DFT results

CuAlTe2 (P3m1, no. 156) / SCAN / formation energy -0.3 eV per atom
NiIrGe (P4/nmm, no. 129), point defect Co_Ni, 25% Co / PBE / spin polarisation near the Fermi level -18.35 % / net spin moment of the cell 2.03 μB / largest spin moment on one atom 1.208 μB
La4BiSb (I4mm), (100) surface, 4.7 Å film / PBE / work function 2.8 eV
ZrO2 (Pca21), (100) surface, 10.5 Å film / PBEsol / ionization potential 7.3 eV
Nb2AsP (Imm2, no. 44), point defect Si_P, 11.1% Si / PBEsol / lattice constant a 3.369 Å / lattice constant b 3.403 Å / lattice constant c 11.44 Å / mean distance from the doped site to its 6 nearest neighbours 2.575 Å / change in volume per atom 0.343 %
AgCuNiSn (F-43m) / PBEsol (remark: without LO-TO splitting) / highest zone-center phonon frequency 189 cm⁻¹
MgZnSi2O6 (R3, no. 146), point defect Sb_Si (site 1 of 2), 1 in 8 / PBEsol / net spin moment of the cell 0.926 μB / largest spin moment on one atom 0.134 μB
HfZrNbS6 (Cm, no. 8), point defect P_S (next to 1 Nb and 2 Zr), 8.33% P / PBE+D3(BJ) / lattice constant a 12.87 Å / lattice constant b 3.512 Å / lattice constant c 8.344 Å / mean distance from the doped site to its 3 nearest neighbours 2.521 Å / change in volume per atom -0.133 %
Pb9Cd3Se4S2Te6 (C2/m) / PBEsol / volume 29 Å³ per atom
ScZnAlO4 (R3m), (11-20) surface, 4.9 Å film / PBE / theoretical smallest direct gap 2.485 eV
FeRu2Co3Ni6 (Cm, no. 8) / MACE-MPA-0 (machine-learned potential) / bulk modulus 202 GPa
TiVO4 (P-42_1m, no. 113), (100) face, 9.1 Å film / WC (remark: doubtful) / density of states within about 0.2 eV of the Fermi level 0.211 states/eV per atom / spin polarisation near the Fermi level 99.07 %
Ta2O5 (Cmmm, no. 65), point defect W_Ta, 1 in 8 / rVV10 (remark: doubtful: it includes the strain energy of another functional's geometry) / substitution energy 3.2 eV
quartz (SiO2) (P3_221, no. 154), (0001) face, 5.5 Å film / RPBE+D3 / electron affinity 4.6 eV [experiment: SiO2 (phase not stated): electron affinity 0.9 eV]
C14 Be2V (P6_3/mmc, no. 194), (10-10) face, 7.5 Å film / PBEsol / mean distance to the nearest neighbour 2.194 Å / distance between the film's outermost nuclei 6.203 Å / shortest distance between two atoms 2.088 Å
Al2Cd (I4/mmm, no. 139), (100) face, 6.1 Å film / PBE / density of states within about 0.2 eV of the Fermi level 0.469 states/eV per atom
HgZnS2 (R3m, no. 160) / AM05 / theoretical band gap 0.6 eV
HfZr2S2Se2Te2 (C2, no. 5) / r2SCAN+D3(BJ) / mean distance from Hf to its 6 nearest neighbours 2.701 Å / mean distance from Zr to its 6 nearest neighbours 2.718 Å
Li2TiF6 (P4_2/mnm, no. 136) / r²SCAN / formation energy -3.5 eV per atom
TiSn2S6 (C2/m, no. 12), 2D form, 2 layers / r2SCAN+D3(BJ) / hole mass (harmonic mean over directions) 0.337 m_e
WMoSeTe3 (P3m1) / HSE06@PBE / theoretical widest gap near the Fermi level 1.092 eV / theoretical gap between filled and empty levels 1.092 eV
PdCu7 (Pmmm, no. 47) / LDA / formation energy 0.0 eV per atom
Cd2ZnSTe2 (Cm), (010) surface, 4.4 Å film / LDA / theoretical band gap 2.0 eV
In3PAsSb (Cm) / PBEsol / formation energy -0.1 eV per atom
InAlPAs (Pm) / PBEsol / lattice constant a 7.074 Å / lattice constant b 4.083 Å / lattice constant c 7.075 Å / density 4.268 g/cm³ / mean distance to the nearest neighbour 2.441 Å / β of the conventional cell 109.4 °
stranskiite (CuZn2As2O8) / PBEsol / net magnetic moment 0.1 μB per atom
CsRbPtI6 (F-43m, no. 216) / LAK (remark: doubtful) / hole mass (harmonic mean over directions) 0.877 m_e
CuAu-I-type NiMn, (110) face, 8.2 Å film / PBE / theoretical band gap 0.0 eV [experiment: bulk NiMn (L1_0, P4/mmm): band gap 0 eV (a metal, no gap)]
MgCdTe2 (P3m1, no. 156), (11-20) face, 9.2 Å film / HSE06@PBE / theoretical band gap 2.7 eV
Ge2ScSbTe5 (Cm, no. 8), (010) face, 11.9 Å film / MACE-MPA-0 (machine-learned potential) / surface energy 0.1 J/m²
V4Fe4BiAs3 (P-43m, no. 215) / SevenNet-l3i5 (machine-learned potential) / volume 15 Å³ per atom
RuPd2Bi3 (R-3c, no. 167) / PBEsol / density of states within about 0.4 eV of the Fermi level 0.615 states/eV per atom